Calculated properties

crystal; space group; system; theory; remark; result
stannite Cu2HgSnSe4; I-42m; In substituting for Sn, 1 in 5; r2SCAN+SOC; doubtful: it includes the strain energy of another functional's geometry; substitution energy -0.56 eV
InSb; P3m1; manganese incorporated on the indium sublattice, 1-in-18 replacement; r2SCAN; doubtful: the moment doesn't fit the electron count, so bands are partly filled on this k-mesh; theoretical gap between filled and empty levels 0.000 eV
Sc3RhCu2; P-3m1; -; SevenNet-l3i5 (machine-learned potential); without LO-TO splitting; highest zone-center phonon 244 cm⁻¹
Ti2Pt3Ni3; Pmmm; hafnium incorporated on the titanium sublattice, 1-in-8 replacement; PBEsol; -; density of states within about 0.4 eV of the Fermi level 0.537 states/eV per atom
YPd2Ga; -; film, in (100) orientation,, ~7 Å thick, outermost Ga replaced by Al; HISS; -; work function 4.28 eV
Sr3TaN3; Cmcm; -; HSE06; -; theoretical band gap 1.69 eV
Ag3Al4; R3; -; HSE06; -; density of states within about 0.4 eV of the Fermi level 0.280 states/eV per atom
V5Mo2(100) slab; C2/m; t_film = 13.4 Å; PBEsol; -; density of states within about 0.2 eV of the Fermi level 1.163 states/eV per atom
Sc3Co2Zn; P4/mmm; -; vdW-DF; -; density of states within about 0.2 eV of the Fermi level 0.580 states/eV per atom
InAlPAs; Pmn21; (100) surface, 6.1 Å film; r2SCAN; -; electron affinity 4.66 eV
Co3Pt3Ni(11-20) slab; R3m; t_film = 4.0 Å; PBEsol+DMFT; -; "largest lasting moment of a d shell in the paramagnet 1.734 μB; largest instantaneous moment of a d shell 1.979 μB; mass enhancement of the quasiparticles 3.422"
NbRu3Ni2Al4(010) slab; Amm2; t_film = 6.3 Å; r2SCAN; -; "mean distance to the nearest neighbour 2.528 Å; distance between the film's outermost nuclei 4.416 Å; shortest distance between two atoms 2.459 Å"
NbNiB2; Pnma; -; HSE12s; doubtful: the average over energy may be far from the value at the Fermi level itself, and can even change the other way; density of states within about 0.4 eV of the Fermi level 0.270 states/eV per atom
Yb5Sn3; I4/mcm; neutral missing tin atom (10-fold site), supercell size: 32 atoms, chemical potential limit: Sn-rich; r2SCAN; doubtful; formation energy 3.12 eV
YCuSi; Pmmm; Sb substituting for Si, 1 in 8; PBEsol; -; density of states within about 0.4 eV of the Fermi level 0.483 states/eV per atom
Cd8S5SeTe2; Pmm2; neutral missing tellurium atom, 32-site supercell; r2SCAN; -; "theoretical widest gap near the Fermi level 1.162 eV; theoretical gap between filled and empty levels 1.162 eV"